diamond-cubic Ge (space group Fd-3m), W on Ge's site, at the measured lattice, charge -1, spin 1/2, about D2d symmetry, nucleus: W with 4 Ge at 2.44 to 2.45 Å, part of the defect and with the most spin by PBEsol on HSE06 geometries (remark: transition-metal guests' couplings missed their lab check; the orbital term is left out, and may be large; the isotropic part lacks core polarization) -> b(¹⁸³W) (hyperfine tensor with A∥ = a + 2b) 17.7 MHz